DFT results

We ran r²SCAN on ZnLaC [C2/m] and found that its elastic stiffness C46 is 2.2 GPa.
When Ge<sub>2</sub>SiSe<sub>6</sub> [C2/c] is calculated with r2SCAN+rVV10, the elastic stiffness C44 is 14.9 GPa, the elastic stiffness C55 is 21.1 GPa, the elastic stiffness C66 is 31.5 GPa, the elastic stiffness C15 is 9.9 GPa, the elastic stiffness C25 is 5.7 GPa and the elastic stiffness C35 is -3.4 GPa.
When YbB<sub>2</sub>C [P4<sub>2</sub>/mbc] is calculated with r²SCAN, the elastic stiffness C11 is 457 GPa, the elastic stiffness C12 is 109 GPa, the elastic stiffness C13 is 43.6 GPa, the elastic stiffness C33 is 254 GPa, the elastic stiffness C44 is 110 GPa and the elastic stiffness C66 is 167 GPa.
We ran r²SCAN on Hf<sub>5</sub>Te<sub>4</sub> [I4/m] and found that its elastic stiffness C11 is 119 GPa, its elastic stiffness C12 is 64.8 GPa, its elastic stiffness C13 is 66.4 GPa, its elastic stiffness C33 is 116 GPa, its elastic stiffness C44 is 54.5 GPa and its elastic stiffness C66 is 38.1 GPa.
We ran r²SCAN on IrSrSi [P2<sub>1</sub>3] and found that its elastic stiffness C11 is 108 GPa, its elastic stiffness C12 is 83.6 GPa and its elastic stiffness C44 is 23.5 GPa.
We ran r²SCAN on Ga<sub>4</sub>Cu [Cmcm] and found that its elastic stiffness C44 is 35.4 GPa, its elastic stiffness C55 is 18.4 GPa and its elastic stiffness C66 is 28.5 GPa.
When AlLa<sub>4</sub> [C2/m] is calculated with r²SCAN, the elastic stiffness C46 is 2.5 GPa.
When ZnAgMg [Imma] is calculated with r²SCAN, the elastic stiffness C11 is 141 GPa, the elastic stiffness C12 is 39.0 GPa, the elastic stiffness C13 is 56.6 GPa, the elastic stiffness C22 is 167 GPa, the elastic stiffness C23 is 53.8 GPa and the elastic stiffness C33 is 133 GPa.
We ran r²SCAN on VBa<sub>2</sub>Se<sub>3</sub>F<sub>2</sub> [Pnma] and found that its elastic stiffness C11 is 70.4 GPa, its elastic stiffness C12 is 35.4 GPa, its elastic stiffness C13 is 20.0 GPa, its elastic stiffness C22 is 71.5 GPa, its elastic stiffness C23 is 35.0 GPa and its elastic stiffness C33 is 57.3 GPa.
We ran r2SCAN+U on NiP<sub>2</sub>TeO<sub>8</sub> [P-1] and found that its elastic stiffness C45 is -4.2 GPa, its elastic stiffness C46 is -1.0 GPa and its elastic stiffness C56 is 1.1 GPa.
We ran r²SCAN on orthorhombic cesium alanate and found that its elastic stiffness C11 is 16.0 GPa, its elastic stiffness C12 is 11.2 GPa, its elastic stiffness C13 is 4.0 GPa, its elastic stiffness C22 is 15.1 GPa, its elastic stiffness C23 is 4.1 GPa and its elastic stiffness C33 is 19.1 GPa.
When Bi5Ga3Cl12 [R-3c] is calculated with r2SCAN+rVV10, the elastic stiffness C11 is 32.2 GPa, the elastic stiffness C12 is 15.0 GPa, the elastic stiffness C13 is 13.8 GPa, the elastic stiffness C33 is 29.9 GPa, the elastic stiffness C44 is 2.9 GPa and the elastic stiffness C14 is 0.9 GPa.
We ran r²SCAN on Sc4B3C4 [Cmmm] and found that its elastic stiffness C44 is 8.8 GPa, its elastic stiffness C55 is 136 GPa and its elastic stiffness C66 is 11.6 GPa.
When BiPt3O6 [Cmmm] is calculated with r²SCAN, the elastic stiffness C11 is 335 GPa, the elastic stiffness C12 is 176 GPa, the elastic stiffness C13 is 162 GPa, the elastic stiffness C22 is 310 GPa, the elastic stiffness C23 is 169 GPa and the elastic stiffness C33 is 235 GPa.
We ran r²SCAN on Al<sub>4</sub>Pt<sub>2</sub>Ti [R-3m] and found that its elastic stiffness C11 is 256 GPa, its elastic stiffness C12 is 127 GPa, its elastic stiffness C13 is 104 GPa, its elastic stiffness C33 is 226 GPa, its elastic stiffness C44 is 61.1 GPa and its elastic stiffness C14 is -13.4 GPa.
We ran r²SCAN on Li3VO4 [Pmn21] and found that its elastic stiffness C44 is 35.5 GPa, its elastic stiffness C55 is 41.7 GPa and its elastic stiffness C66 is 35.2 GPa.